| Compound | Space group | Method | Result | measured |
|---|---|---|---|---|
| Mn3Rh4Te | R-3m | DFT-r2SCAN | V/N 14.9 Å³/atom | - |
| RaBiO₂I | Cmcm | r2SCAN+rVV10 | incompressibility 38 GPa | - |
| Cs3KO | P63/mmc | DFT-r2SCAN | V/N 68.0 Å³/atom | - |
| ZrMn₄Al₈ | I4/mmm | DFT-r2SCAN | computed E_gap 0.00 eV | - |
| Ba₂LaTaO₆ | C2/m | DFT-HSE06 | computed smallest valence-to-conduction band separation at the same k-point 5.21 eV | - |
| rock-salt RbCl | Fm-3m | PBEsol, quasi-harmonic to first order | PBEsol coefficient of linear thermal expansion (CLTE) at 300 K, averaged over the three axes 38.4 ppm/K; average Grüneisen parameter at 300 K (PBEsol) 1.59 | linear thermal expansion coefficient 35.5 10⁻⁶/K (rocksalt, 293 K), Grüneisen parameter 0 (NaCl structure, low-temperature limit (T to 0 K)) |
| CdTe | P-3m1 | DFT-PBE | net magnetization 0.00 μB/atom | - |
| Na₂FeO₄ | Cmcm | DFT-r2SCAN | O p-orbital contribution to the top of the valence band 70 % | - |
| δ′-SrSiO₃ | P2₁/c | DFT-r2SCAN | computed E_gap 5.48 eV | - |
| YW₂B₆ | Immm | DFT-PBE | crystal density 9.22 g/cm^3; cohesive energy Ec 6.95 eV/atom; DOS(EF) 0.21 per eV per atom | - |
| LiVH₄ | P4/mmm | DFT-r2SCAN | highest magnetic moment on any atom 1.22 μ_B; spontaneous magnetization 0.00 T; modulus of the electron spin polarization P(EF) 0.0 %; magnetic energy difference ΔE = E_other − EFM (lowest-energy other order) -181 meV per magnetic atom | - |
| BeCO₃ | Ama2 | DFT-r2SCAN | enthalpy of formation -2.05 eV/atom | BeCO3 (phase not stated): formation enthalpy -245 kcal/mol (298.15 K) |
| scheelite-type LuAsO₄ | - | DFT-HSE06 | computed E_gap 5.92 eV | - |
| HgInAlTe4 | I-4 | DFT-r2SCAN | net magnetization 0.00 μB/atom | - |
| K₂LiCoH₆ | Fm-3m | DFT-r2SCAN | crystal density 2.24 g/cm^3; formation energy ΔEcp relative to the most competing phases 85 meV/atom; cohesive energy Ec 2.50 eV/atom | - |
| NaCuFe₂O₄ | P2₁ | r2SCAN+rVV10 | enthalpy of formation -1.46 eV/atom | - |
| RuPdGa₂ | Fm-3m | DFT-r2SCAN | enthalpy of formation -0.45 eV/atom | - |
| BC₂N | Pmm2 | r2SCANh | enthalpy of formation -0.16 eV/atom | - |
| InTaO₃ | P4mm | DFT-PBE | V/N 16.7 Å³/atom | - |
| HfAuGa | F-43m | DFT-HSE06 | computed smallest valence-to-conduction band separation at the same k-point 1.31 eV | - |
| Ni₂FeAl | Fm-3m | DFT-PBEsol | net magnetization 0.80 μB/atom | - |
| CsMgAs | P6₃/mmc | r2SCAN+rVV10 | net magnetization 0.00 μB/atom | - |
| MgPtAs | F-43m | DFT-r2SCAN | computed E_gap 0.00 eV | - |
| Cu₇SnBi | P4/nmm | DFT-r2SCAN | computed E_gap 0.00 eV | - |